VSe2 in P-3m1 by PBE+D3(BJ) → electronic DOS in a window of about ±0.4 eV centered on the Fermi energy 0.637 states/eV per atom, highest spin moment of any atom 0.452 μB
tantalum disulphide, neutral vacant S site in a sheet, calculated in a cell of 36 atoms by r2SCAN → electronic DOS in a window of about ±0.4 eV centered on the Fermi energy 0.288 states/eV per atom
AlMoB in C2/c, #15 by r2SCAN → electronic DOS in a window of about ±0.4 eV centered on the Fermi energy 0.210 states/eV per atom
MnP-type platinum monosilicide, -2% biaxial strain in the (001) plane by LAK → electronic DOS in a window of about ±0.4 eV centered on the Fermi energy 0.251 states/eV per atom
W4Ge3Si5 in Amm2, neutral Si-on-W antisite (next to 2 Ge and 8 Si), 24-atom cell by PBEsol → electronic DOS in a window of about ±0.4 eV centered on the Fermi energy 0.280 states/eV per atom
SnCuO2 in P4mm by PBE+D3(BJ) (remark: doubtful) → electronic DOS in a window of about ±0.4 eV centered on the Fermi energy 0.424 states/eV per atom
SrYCoO4 in I4mm by r2SCAN (remark: doubtful: the average over energy may be far from the value at the Fermi level itself, and can even change the other way) → electronic DOS in a window of about ±0.4 eV centered on the Fermi energy 0.032 states/eV per atom
SbNbTe4 in Pmn21 by PBEsol → electronic DOS in a window of about ±0.4 eV centered on the Fermi energy 0.542 states/eV per atom
NiAl in R-3m, neutral Al vacancy, under +1.6% of biaxial strain in the (0001) plane ({111} on the underlying cubic axes), 32-atom cell by r2SCAN → electronic DOS in a window of about ±0.4 eV centered on the Fermi energy 0.504 states/eV per atom
NiAs-type rhodium monotelluride, neutral vacant Rh site, calculated in a cell of 32 atoms by PBEsol → electronic DOS in a window of about ±0.4 eV centered on the Fermi energy 0.630 states/eV per atom
Zn3Si2GeS9, sheet by PBEsol → electronic DOS in a window of about ±0.4 eV centered on the Fermi energy 0.211 states/eV per atom
MoWNb in P3m1, #156 by PBE → electronic DOS in a window of about ±0.4 eV centered on the Fermi energy 0.520 states/eV per atom
Si2CGe in P-4m2, #115, neutral vacant Ge site, calculated in a cell of 32 atoms by PBE → electronic DOS in a window of about ±0.4 eV centered on the Fermi energy 0.144 states/eV per atom
NiPdPt2Si4 in Pm, #6 by RPBE → electronic DOS in a window of about ±0.4 eV centered on the Fermi energy 0.276 states/eV per atom
CuMg in P4mm, #99, neutral vacant Cu site (14-fold site), calculated in a cell of 24 atoms by PBEsol → electronic DOS in a window of about ±0.4 eV centered on the Fermi energy 0.340 states/eV per atom
HfTi2CN2 in P3m1, #156 by SCAN → electronic DOS in a window of about ±0.4 eV centered on the Fermi energy 0.335 states/eV per atom
ordered TaW0.5Mo0.5S4 in Pmm2, #25, Cl at the S position (next to 1 Mo and 2 Ta), doped with 12.5% chlorine by LDA → electronic DOS in a window of about ±0.4 eV centered on the Fermi energy 0.231 states/eV per atom
CuBe3 in C2/m, #12 by revPBE → electronic DOS in a window of about ±0.4 eV centered on the Fermi energy 0.158 states/eV per atom
bcc elemental iron in Im-3m, #229, substitutional Zn atom, sublattice concentration 1/32 by PBEsol → electronic DOS in a window of about ±0.4 eV centered on the Fermi energy 0.936 states/eV per atom, near-E_F spin polarization 29.50 %, total spin moment per cell 64.36 μB, highest spin moment of any atom 2.176 μB
B2 AuLu in Pm-3m, #221, Zr at the Lu position, doped with 25% zirconium by WC → electronic DOS in a window of about ±0.4 eV centered on the Fermi energy 0.731 states/eV per atom
ordered WGe0.25Si1.75 in Amm2, #38, neutral vacant Si site (site 1 of 5), calculated in a cell of 24 atoms by r2SCAN → electronic DOS in a window of about ±0.4 eV centered on the Fermi energy 0.319 states/eV per atom
Ga2FeMoGe2 in P-4m2, #115 by LDA (VWN) → electronic DOS in a window of about ±0.4 eV centered on the Fermi energy 0.725 states/eV per atom, near-E_F spin polarization -25.49 %, highest spin moment of any atom 1.607 μB
ordered W0.5Mo0.5Al5 in P312, #149, neutral vacant Al site (site 2 of 5), calculated in a cell of 36 atoms by LDA → electronic DOS in a window of about ±0.4 eV centered on the Fermi energy 0.284 states/eV per atom
Nb2CN in P-3m1, #164 by revPBE → electronic DOS in a window of about ±0.4 eV centered on the Fermi energy 0.403 states/eV per atom
ordered W0.5Mo0.5Ge0.5Si1.5 in Cm, #8 by PW91 → electronic DOS in a window of about ±0.4 eV centered on the Fermi energy 0.160 states/eV per atom
ordered PdSe0.25S1.75 in R3, #146 by r2SCAN (remark: doubtful: the average over energy may be far from the value at the Fermi level itself, and can even change the other way) → electronic DOS in a window of about ±0.4 eV centered on the Fermi energy 0.538 states/eV per atom
blue gold (In2Au), neutral Au self-interstitial, calculated in a cell of 24 atoms by PBEsol → electronic DOS in a window of about ±0.4 eV centered on the Fermi energy 0.312 states/eV per atom
W2TaCN2 in Cm, #8 by r2SCAN → electronic DOS in a window of about ±0.4 eV centered on the Fermi energy 0.270 states/eV per atom
ordered Ba0.5Sr0.5GeO3 in P4/mmm, #123, neutral antisite Sr on the Ba sublattice, calculated in a cell of 40 atoms by PBE (remark: doubtful) → electronic DOS in a window of about ±0.4 eV centered on the Fermi energy 0.036 states/eV per atom
AlTi2C MAX phase in P63/mmc, #194 by SCAN → electronic DOS in a window of about ±0.4 eV centered on the Fermi energy 0.365 states/eV per atom
NbWSi4 in I41/amd, #141 by r2SCAN → electronic DOS in a window of about ±0.4 eV centered on the Fermi energy 0.252 states/eV per atom
AuCoSi2 in Pmn21, #31, neutral antisite Si on the Au sublattice, calculated in a cell of 32 atoms by r2SCAN → electronic DOS in a window of about ±0.4 eV centered on the Fermi energy 0.374 states/eV per atom